substitutional As on Si site 6 (4 Ti and 3 Si neighbours) in plane 1 of the a-Ti$_{0.50}$Si$_{0.50}$/Si contact (wide sample 1)
functional: PET-MAD (a learned potential, unrelaxed)
energy change on segregation from the bulk: 0.0457 eV

the insertion of N(NH2) into H3Si-SiH3
functional: MP2 (PySCF)
barrier to insertion: 5.97 kJ mol⁻¹
overall reaction energy: -324.10 kJ mol⁻¹
triplet energy of the inserting species relative to its singlet: 64.89 kJ mol⁻¹

B hopping along Si⁰-Ge(for Si¹⁺)-O at a Si(110)/SiO2 interface, model A (entry 55: Si-Si 2.30 Å, Si-O-Si 148°)
functional: PET-MAD (a learned potential)
energy difference for the hop (final minus initial): -1.02 eV
migration energy: 0.949 eV

Ga for Si in plane 3 (site 1, with 4 Si as neighbours) at a contact of amorphous Ti0.50Si0.50 on Si, wide sample 1
functional: HSE06 (VASP, unrelaxed)
energy change on segregation from the bulk: -1.06 eV
change in electron barrier height (ΔΦ$_B$,n): 0.229 eV

B for Ge in plane 1 (site 4, with 5 Ti, 1 Ge and 1 Si as neighbours) at a contact of amorphous Ti0.62(Si,Ge)0.38 on Si0.5Ge0.5, sample 4
functional: DFT (r2SCAN)
dopant-induced volume change: -8.67 Å3
energy left over after taking out the dopant atom: 6e-05 eV
unsigned residual change in volume following dopant removal: 0.034 Å3

O2 on Os(0001) at -3% strain, with oxygen at 3/4 ML
functional: r2SCAN (VASP, free layers: 2, layers: 4)
activation energy for O$_2$ dissociation: 0.98 eV
energy of dissociative adsorption of O$_2$: -2.00 eV
Φ before O$_2$ adsorption: 6.09 eV

O→O hop of B across Si⁴⁺ at the (111) Si/SiO$_2$ interface (model A, site 1, θ(Si–O–Si) = 117°, 117°)
functional: PET-MAD (a learned potential)
E$_{form}$ vs. the atom in crystalline Si: 3.60 eV
energy difference for the hop (final minus initial): -1.90 eV

In substituting for Si in plane 2 (site 2, 4 Si neighbors) at the a-Ti$_{0.50}$Si$_{0.50}$/Si interface, wide sample 4
functional: HSE06 + SOC
energy change on segregation from the bulk: -2.42 eV
change in electron barrier height (ΔΦ$_B$,n): 0.175 eV

H$_3$Ge-GeH$_3$ bond activation by insertion of CHF
functional: OrbMol (a learned potential, on PBE0 structures)
barrier to insertion: 13.46 kJ mol⁻¹
overall reaction energy: -296.31 kJ mol⁻¹
triplet energy of the inserting species relative to its singlet: 65.71 kJ mol⁻¹

Cu jump (q = +1) via O–Si⁴⁺–O in a-SiO$_2$ (model B, site 56, θ(Si–O–Si) = 130°, 130°)
functional: PET-MAD (a learned potential)
energy difference for the hop (final minus initial): 0.282 eV
migration energy: 0.288 eV

O/Pd(111) at +1% strain
functional: PET-MAD (a learned potential)
adsorption energy ΔE_O at θ = 1/4 ML: -2.30 eV
differential O adsorption energy from 1/4 to 1/2 ML: -1.67 eV
incremental adsorption energy of O from 1/2 to 1 ML coverage: -0.3 eV
perpendicular stretch frequency ν$_⊥$ of O adatoms at 1/4 ML: 455 cm⁻¹

Pb atom moving along O-Si⁴⁺-O around site no. 35 (Si-O-Si bridges of 150° and 153°) at the interface between Si(110) and SiO$_2$ in structural model A under a strain of -0.1%
functional: r2SCAN (VASP, relaxed, arrangements: 3)
E$_{form}$ vs. the atom in crystalline Si: 1.97 eV
energy difference for the hop (final minus initial): 0.652 eV

Si diffusion at the SiO$_2$/Si(001) interface via the NH–Si⁴⁺–O path with NH replacing one O (model A, around 28, ∠Si–O–Si = 148° and 148°)
functional: PET-MAD (a learned potential)
energy difference for the hop (final minus initial): -0.731 eV
migration energy: 0.62 eV

Se_Si defect coordinated to 1 Ti and 4 Si at site 1 in plane 2 of Si/a-Ti$_{0.50}$Si$_{0.50}$ junction sample 3
functional: a tunnelling model on r2SCAN (our DFT code, unrelaxed)
log10 of the specific contact resistivity in Ω·cm²: -9.40

O hopping along O-Si⁴⁺-O in amorphous SiO2, model G (around 75: Si-O-Si 133° and 170°)
functional: PET-MAD (a learned potential)
energy difference for the hop (final minus initial): -0.301 eV
migration energy: 1.85 eV

Σ3(111) boundary in iridium containing an interstitial hydrogen impurity at site 1
functional: DFT (r2SCAN)
ΔE$_{seg}$ per defect: -0.461 eV
grain boundary energy (GBE): -0.98 J/m^2
excess volume ΔV/A: 0.545 angstrom

K atom moving along O-Si⁴⁺-O around site no. 5 (Si-O-Si bridges of 124° and 117°) at the interface between Si(111) and SiO$_2$ in structural model A under a strain of -2.4%
functional: PET-MAD (a learned potential)
E$_{form}$ vs. the atom in crystalline Si: -5.05 eV
energy difference for the hop (final minus initial): -1.52 eV

3-fold supercell of the Cu Σ27(115) boundary doped interstitially with S at site 1
functional: PET-MAD (a learned potential)
ΔE$_{seg}$ per defect: -0.435 eV
grain boundary energy (GBE): 0.639 J/m^2
excess volume ΔV/A: 0.544 angstrom

Si-site S at the junction of amorphous Ti$_{0.50}$(Si,Ge)0.50 with Si$_{0.5}$Ge$_{0.5}$ (wide sample no. 3, plane 4, site no. 3, local environment: 2 Ge, 2 Si)
functional: r2SCAN (VASP, relaxed)
energy change on segregation from the bulk: -1.20 eV
change in electron barrier height (ΔΦ$_B$,n): -0.303 eV
dopant-induced volume change: 2.73 Å3

the insertion of AlF into H3Sn-AsH2
functional: CCSD(T) at the basis limit
complex binding energy: 9.66 kJ mol⁻¹
barrier to insertion: 73.46 kJ mol⁻¹
overall reaction energy: -96.07 kJ mol⁻¹

sample 7 of the Si/amorphous Ti$_{0.50}$Si$_{0.50}$ junction with Si replaced by Sn at site 11 of the film (neighbour shell of 7 Ti and 2 Si)
functional: PET-MAD (a learned potential, unrelaxed)
energy change on segregation from the bulk: 0.813 eV

C–S co-doped Σ13(510) boundary of copper (C in interstice 2, S substituted for Cu at the small-volume site)
functional: PET-MAD (a learned potential)
ΔE$_{seg}$ per defect: -0.671 eV
grain boundary energy (GBE): 0.27 J/m^2
excess volume ΔV/A: 0.808 angstrom

Ge hopping along Si³⁺-O-Si⁴⁺ at a Si(110)/SiO2 interface, model A (across 13: Si-O-Si 142°) at -0.1% strain
functional: PET-MAD (a learned potential)
E$_{form}$ vs. the atom in crystalline Si: 3.70 eV
migration energy: 0.484 eV

Sb_Si defect coordinated to 4 Ti and 3 Si at site 3 in plane 1 of Si/a-Ti$_{0.62}$Si$_{0.38}$ junction sample 2
functional: r2SCAN (VASP, relaxed)
energy change on segregation from the bulk: -0.548 eV
change in electron barrier height (ΔΦ$_B$,n): -0.191 eV
dopant-induced volume change: 8.04 Å3